Calculated properties

crystal, space group, case, functional, result
SrLa2Ag2Al7, "C2/m, No. 12", -, r²SCAN, electronic DOS in a window of about ±0.4 eV centered on the Fermi energy 0.408 states/eV per atom
InBi2Se4, "Pbam, No. 55", -, SG4, electronic DOS in a window of about ±0.4 eV centered on the Fermi energy 0.280 states/eV per atom
ZrOs3B2, "P6/mmm, No. 191", -, HSE, electronic DOS in a window of about ±0.4 eV centered on the Fermi energy 0.543 states/eV per atom
Sr2PdCu4Sb3, "C222, No. 21", "Bi_Sb (4-fold site), 1 in 9", GGA-PBEsol, electronic DOS in a window of about ±0.4 eV centered on the Fermi energy 0.302 states/eV per atom
RhPt2Zn, Cmmm, "Fe substituting for Rh, 1 in 8", BEEF-vdW, electronic DOS in a window of about ±0.4 eV centered on the Fermi energy 0.751 states/eV per atom; spin polarisation near the Fermi level -1.52 %; net magnetic moment of the simulation cell (spin only) 2.252 μB; maximum site-projected spin moment 2.957 μB
InB2P2As, "P3m1, No. 156", -, r2SCAN+SOC, electronic DOS in a window of about ±0.4 eV centered on the Fermi energy 0.126 states/eV per atom
RhNiSi2Ge2, "Cm, No. 8", -, GGA-PBEsol, electronic DOS in a window of about ±0.4 eV centered on the Fermi energy 0.304 states/eV per atom; RhNiSi4–RhNiGe4 mixing energy (R-3m endmembers as reference) 33.02 meV atom⁻¹
SrCaPdNiAs4, "P1, No. 1", -, LAK, electronic DOS in a window of about ±0.4 eV centered on the Fermi energy 0.362 states/eV per atom
Pd3Se4, "C2/m, No. 12", -, SCAN+rVV10, electronic DOS in a window of about ±0.4 eV centered on the Fermi energy 0.386 states/eV per atom
NbN, "P-62m, No. 189", "Mo_Nb (3-fold site), 1 in 18", HSE12s+SOC, electronic DOS in a window of about ±0.4 eV centered on the Fermi energy 0.157 states/eV per atom
Hf3CrAl3Ge2, P31m, "neutral Al vacancy, 27-atom cell", SCAN+rVV10, electronic DOS in a window of about ±0.4 eV centered on the Fermi energy 0.501 states/eV per atom; spin polarisation near the Fermi level -22.76 %; net magnetic moment of the simulation cell (spin only) 4.477 μB; maximum site-projected spin moment 2.416 μB
TaPtSe3Te, "Cm, No. 8", "Nb_Ta, 25% Nb", HSE06+D3(BJ), electronic DOS in a window of about ±0.4 eV centered on the Fermi energy 0.362 states/eV per atom
Sc2PBi, "P63/mmc, No. 194", "Sb_Bi, 1 in 8", OFR2, electronic DOS in a window of about ±0.4 eV centered on the Fermi energy 0.434 states/eV per atom
Nb5Si3, "Fmmm, No. 69", "Co_Si (site 1 of 3), 1 in 12", GGA-PBEsol, electronic DOS in a window of about ±0.4 eV centered on the Fermi energy 0.500 states/eV per atom
CaMgTl2Al, "F222, No. 22", -, GGA-PBEsol, electronic DOS in a window of about ±0.4 eV centered on the Fermi energy 0.314 states/eV per atom
MgRhCu2, P4/mmm, "neutral Cu-on-Rh antisite, 32-atom cell", GGA-PBEsol, electronic DOS in a window of about ±0.4 eV centered on the Fermi energy 0.433 states/eV per atom
WMoPtAl9, "P312, No. 149", "neutral W_Al (site 2 of 4), 36-atom cell", HSE, electronic DOS in a window of about ±0.4 eV centered on the Fermi energy 0.373 states/eV per atom
Y2HfP3, "P-3m1, No. 164", "Sr_Y, 1 in 8", r²SCAN, electronic DOS in a window of about ±0.4 eV centered on the Fermi energy 0.213 states/eV per atom
Zr6AlTe2, "P31m, No. 157", "Se_Te, 1 in 6", r²SCAN, electronic DOS in a window of about ±0.4 eV centered on the Fermi energy 0.706 states/eV per atom
Ba3Zr2TaO9, "P-3m1, No. 164", "Cl_O (next to 2 Zr), 1 in 18", rev-vdW-DF2, electronic DOS in a window of about ±0.4 eV centered on the Fermi energy 0.219 states/eV per atom
Y3PtAu2In3, "P31m, No. 157", "neutral H_i, 27-atom cell", r2SCAN+D3(BJ)-ATM, electronic DOS in a window of about ±0.4 eV centered on the Fermi energy 0.411 states/eV per atom
MgYPd2, P4/mmm, "neutral Y vacancy, 32-atom cell", OFR2, electronic DOS in a window of about ±0.4 eV centered on the Fermi energy 0.437 states/eV per atom
ZnPbTi4N2, "P-6m2, No. 187", -, HSE, electronic DOS in a window of about ±0.4 eV centered on the Fermi energy 0.450 states/eV per atom
CaAu2Al, P63/mmc, -, MS1, electronic DOS in a window of about ±0.4 eV centered on the Fermi energy 0.364 states/eV per atom